Computed values

[HSE06] SrClBr (R-3m): theoretical density = 3.575 g cm⁻³, avg. NN distance r_NN = 3.031 angstrom, lattice parameter a = 5.073 angstrom, c = 25.38 angstrom, average distance from the Sr site to its 8 nearest neighbors = 3.129 angstrom